As_In near the HfO₂/In-terminated InAs(001) interface, 6.7 Å into the InAs from interface 2, the lower cation-terminated (001) face of InAs against HfO2, at a site bonded to 4 As by TASK (remark: one site in one model; the same calculation in HSE06 missed its lab check) → thermodynamic charge transition level ε(+2/+1) referenced to the InAs valence band maximum 0.29 eV, thermodynamic charge transition level ε(+1/0) referenced to the InAs valence band maximum 0.57 eV